Computed values

At the DFT (r2SCAN) level, the Br3KSr (100) surface (Cmcm, no. 63) (t_film = 8.8 Å) shows a specific surface energy of 0.34 J m-2. According to mBEEF, the Cl2Cs2F4Ti (010) surface (C2/m, no. 12) (t_film = 13.7 Å) (remark: doubtful: it includes the strain energy of another functional's geometry) has a specific surface energy of 0.15 J m-2. According to rev-vdW-DF2, the CN2Nb2Ti (110) surface (I4/mmm, no. 139) (t_film = 4.3 Å) (remark: doubtful: it includes the strain energy of another functional's geometry) has a specific surface energy of 1.71 J m-2. According to DFT (PBEsol), the CdSe4Sn3 (10-10) surface (R-3m, no. 166) (t_film = 3.6 Å) has a specific surface energy of 0.41 J m-2. At the DFT (PBEsol) level, the Au2I4RbTl (001) surface (I222, no. 23) (t_film = 8.7 Å) shows a specific surface energy of 0.09 J m-2. At the DFT (PBEsol) level, the CoFePt (100) surface (I4mm, no. 107) (t_film = 4.0 Å) shows a specific surface energy of 2.38 J m-2. According to DFT (r2SCAN), the lithium niobate-type MgO3Ti (11-20) surface (t_film = 7.6 Å) has a specific surface energy of 1.55 J m-2. At the DFT (LDA) level, the Ni2SbSn (11-20) surface (P-6m2, no. 187) (t_film = 3.9 Å) (remark: doubtful: it includes the strain energy of another functional's geometry) shows a specific surface energy of 1.23 J m-2.